DFT results

Q: What does DFT (r2SCAN) give for intermetallic TiRh2Fe (No. 12) (remark: doubtful: it relaxed to a cell whose proportions differ from the given one's by over 8%)?
A: The near-Fermi-level density of states (DOS, window half-width ≈ 0.4 eV) is 0.695 states/eV per atom, the spin polarisation near the Fermi level is -72.79 %, the modulus of rigidity (Hill average) is 75.49 GPa, the Young's modulus (Voigt–Reuss–Hill average) is 202.4 GPa, the single-crystal elastic constant C11 is 285.0 GPa and the single-crystal elastic constant C12 is 165.4 GPa.

Q: What does DFT (r2SCAN) give for Al substituting for N in AgBC4N4 (P-43m) (1 in 16)?
A: The cell parameter a is 5.792 Å, the mean dopant–nearest-neighbour distance is 1.889 Å and the relative change in mean atomic volume is 2.186 %.